{"formula": "Ba2 I1 P1(11-20) surface", "sg": "R-3m", "case": "11.7 Å slab", "xc": "HSE12+SOC", "theoretical lowest direct bandgap [eV]": 1.906}
{"formula": "N4 Y1 Zr3", "sg": "Pm-3m", "xc": "PBEsol", "electronic density of states near the Fermi level (within about 0.4 eV) [states/eV per atom]": 0.292}
{"formula": "InGeTe3", "sg": "P21/m", "case": "(010) surface, 6.4 Å film", "xc": "r2SCAN", "surface formation energy [J/m2]": 0.3}
{"formula": "Na4In4As3P", "sg": "P1", "xc": "SevenNet-l3i5 (machine-learned potential)", "compression modulus [GPa]": 23}
{"formula": "Ge1 Si7", "sg": "R-3m", "case": "point defect As_Ge, +0.8% equibiaxial strain in (0001) ∥ cubic {111}, replacing 1 in every 4", "xc": "revTPSS", "remark": "doubtful: it includes the strain energy of another functional's geometry", "substitution energy E_sub [eV]": -0.2}
{"formula": "Ge1 Nb1", "case": "(001) surface slab, thickness ~10 Å, Ti replacing the outermost Nb atoms", "xc": "MS-PBEl", "E_vac − EF [eV]": 3.8}
{"formula": "In3 Rh1 Sc3 Sn2", "sg": "P31m", "case": "neutral point defect Vac_Sn, calculated in a cell of 27 atoms", "xc": "sX-LDA", "electronic density of states near the Fermi level (within about 0.4 eV) [states/eV per atom]": 0.420}
{"formula": "Ag3 Sb2 Sn2", "sg": "P-1", "xc": "PBEsol", "remark": "doubtful: the cells may differ in a second way, such as a distortion that only some of them made, so their differences needn't come from the stated change", "cell parameter a [Å]": 4.524, "b [Å]": 6.816, "lattice parameter c [Å]": 6.931, "density [g/cm^3]": 8.155, "average nearest-neighbor distance [Å]": 2.790}
{"formula": "Al1 As2 Ga1", "sg": "P3m1", "xc": "PBEsol+D3(BJ)", "theoretical maximum bandgap in the neighbourhood of the Fermi energy [eV]": 0.844, "theoretical energy gap between occupied and unoccupied states [eV]": 0.844}
{"formula": "Ni2 Sc2 Si1", "sg": "Immm", "xc": "r2SCAN-L", "electronic density of states near the Fermi level (within about 0.4 eV) [states/eV per atom]": 0.746}
{"formula": "Be1 Cd1 Hg3 S1 Te4", "sg": "Pm", "xc": "PET-OMAD-S (machine-learned potential)", "maximum zone-centre phonon frequency ω_max of the modelled cell [cm^-1]": 461.8, "alloy formation enthalpy from the R3m parent compounds Cd₄BeSTe₄ and Hg₄BeSTe₄ [meV/atom]": 4.599}
{"formula": "ZrTi2N", "sg": "Cmmm", "case": "neutral Zr interstitial, 36-atom cell", "xc": "r2SCAN+rVV10", "electronic density of states near the Fermi level (within about 0.4 eV) [states/eV per atom]": 0.558}
{"formula": "RuAl8", "case": "(100) film, about 13 Å thick ({110} on the underlying cubic axes)", "xc": "HSE06", "electronic density of states near the Fermi level (within about 0.2 eV) [states/eV per atom]": 0.319}
{"formula": "F5 Mn1 Sc1", "sg": "C2/c", "case": "point defect In_Mn, on 1 of 4 sublattice sites", "xc": "TASK", "total spin magnetic moment of the cell [μ_B]": 16, "largest single-site spin moment (m_max) [μ_B]": 4.706}
{"formula": "ZrTiSn", "sg": "P-62m", "case": "(10-10) surface, 19.3 Å film", "xc": "LDA", "E_vac − EF [eV]": 3.6}
{"formula": "Au1 Cu1 In1", "sg": "I4mm", "xc": "PBEsol", "elastic stiffness coefficient c33 [GPa]": 169.2, "elastic stiffness coefficient c44 [GPa]": 39.61, "Voigt-Reuss-Hill Poisson ratio ν_VRH": 0.420}
{"formula": "Ca1 Cl1 Fe1 O2(100) surface", "sg": "C2/m", "case": "18.7 Å slab", "xc": "HSE06", "remark": "not the ground state; doubtful: it includes the strain energy of another functional's geometry", "surface formation energy [J/m2]": 0.8}
{"formula": "Bi1 Mg4 Pd5(110) surface", "sg": "P4/mmm", "case": "9.1 Å slab", "xc": "r2SCAN", "average nearest-neighbor distance [Å]": 2.691, "film thickness measured between the outermost atomic centers [Å]": 7.264, "closest atom–atom distance [Å]": 2.573}
{"formula": "Cs2 H6 Na1 Sc1(110) surface", "sg": "Fm-3m", "case": "6.3 Å slab", "xc": "WC", "EA [eV]": 1.6}
{"formula": "Ir3 La8 Se1 Te4", "sg": "R-3m", "case": "neutral point defect Se_Ir, 32-atom supercell, referenced to the pure elements", "xc": "PBEsol", "E_form [eV]": -3.0}
{"formula": "As2 Ca2 Cd1 Zn1", "sg": "P2/m", "xc": "PBEsol", "hole effective mass (harmonic mean over directions) [mₑ]": 0.547}
{"formula": "Mo3 Nb2 Ta1(010) surface", "sg": "Amm2", "case": "8.0 Å slab", "xc": "WC", "remark": "doubtful: it includes the strain energy of another functional's geometry", "surface formation energy [J/m2]": 3.4}
{"formula": "Br3 Ni1 Rb1", "sg": "P6₃/mmc", "case": "neutral point defect Fᵢ, calculated in a cell of 30 atoms", "xc": "r2SCAN", "remark": "not the ground state", "total spin magnetic moment of the cell [μ_B]": 11, "largest single-site spin moment (m_max) [μ_B]": 1.531}
{"formula": "Ag2 Cr1 F8 Ga1(010) surface", "sg": "Cmmm", "case": "3.8 Å slab", "xc": "r2SCAN+rVV10", "magnetic moment [μ_B/atom]": 0.2}
{"formula": "Ag1 Ca2 Cu1 La2 Pd2", "sg": "Cm", "xc": "r2SCAN+SOC", "formation energy from the elements [eV atom⁻¹]": -0.5}
{"formula": "Mg4PdZn2", "case": "(0001) film, about 7 Å thick (on the ordered crystal's own axes), with Cd for the outermost Mg", "xc": "r2SCAN", "E_vac − EF [eV]": 4.1}
{"formula": "In1 Ti5", "sg": "Amm2", "xc": "LDA", "theoretical band gap [eV]": 0.0}
{"formula": "Al1 Ge2 In1 Sr1", "sg": "P3m1", "case": "point defect Tl_Al, on 1 of 9 sublattice sites", "xc": "r2SCAN", "cell parameter a [Å]": 4.390, "lattice parameter c [Å]": 7.572, "average distance from the dopant site to its 4 nearest neighbors [Å]": 2.876, "atomic volume change ΔΩ/Ω0 [%]": 0.991}
{"formula": "O1 Se1 U1", "sg": "P4/nmm", "case": "point defect Cl_Se, dopant: Cl, 25%", "xc": "MS-B86bl", "total spin magnetic moment of the cell [μ_B]": 8.993, "largest single-site spin moment (m_max) [μ_B]": 2.252}
{"formula": "Br4 Cl2 Pd1 Rb2(101) surface", "sg": "I4/mmm", "case": "5.9 Å slab", "xc": "HSE06", "average nearest-neighbor distance [Å]": 2.622, "film thickness measured between the outermost atomic centers [Å]": 2.974, "closest atom–atom distance [Å]": 2.322}
{"formula": "Au1 Br6 Cs2 Mn1", "sg": "I4/mmm", "xc": "r2SCAN+SOC", "largest single-site spin moment (m_max) [μ_B]": 3.998, "maximum magnitude of the site-projected orbital moment [μ_B]": 0.030}
{"formula": "CoNi2", "case": "(0001) film, about 12 Å thick ({111} on the underlying cubic axes)", "xc": "BLYP", "electronic density of states near the Fermi level (within about 0.2 eV) [states/eV per atom]": 1.307, "near-EF spin polarization [%]": -76.28, "largest single-site spin moment (m_max) [μ_B]": 1.699}